First-principles data

r2SCAN+rVV10 predicts that the neutral V<sub>Se</sub> defect (site 3 of 3) in ZrHfSSe<sub>3</sub> in P2/m (cell size N<sub>atoms</sub> = 24) (remark: doubtful: the moment doesn't fit the electron count, so bands are partly filled on this k-mesh) has a net spin magnetic moment per cell of 1.642 Bohr magnetons and a highest spin moment of any atom of 0.266 Bohr magnetons.
rVV10 gives WPd2 in Immm an average DOS within approximately ±0.4 eV of the Fermi level of 0.561 states/eV per atom.
PET-MAD-S 1.6 (machine-learned potential) predicts that the S<sub>Se</sub> defect (site 3 of 3) in Cu<sub>3</sub>PSe<sub>4</sub> in Pmn2<sub>1</sub> (1 out of 16) has a ΔE<sub>sub</sub> of -0.26 eV.
vdW-DF-cx predicts that AgZr<sub>2</sub>Hf in P4/mmm (remark: doubtful) has an average electron speed at the Fermi level of 2.542 10⁵ m/s.